1. second transition state in the aqueous cleavage of the Ti-O bond of Ti(OSiH3)2(OH)-OSiH3 (a cluster model of a silicate of Ti) by HF with H3O⁺, 3 further explicit waters, etchant at 1 mol/L, its parts already together, a path on which the metal first binds the new group; at this point: H transfer: B3LYP-D4/C-PCM r(Ti–O_leaving) 2.024 Å, magnitude of the imaginary wavenumber 538 cm-1